Computed values

| crystal | space group | functional | E_form [eV/atom] |
|---|---|---|---|
| full-Heusler Ru2TiGe | - | r2SCAN | -0.76 |
| In5As4P | Cm | r2SCAN | -0.39 |
| Ba39RuO40 | P4/m | r2SCAN | -2.68 |
| InAlGeO5 | Pbam | r2SCAN | -2.26 |
| Pt2AsTe3 | C2/m | r2SCAN | -0.38 |
| cadmium metaarsenate | P-31m | r²SCAN+rVV10 | -1.47 |
| Ba3Lu2O6 | I4/mmm | r2SCAN | -3.27 |
| MnRhAl2 | I4/mmm | r2SCAN | -0.69 |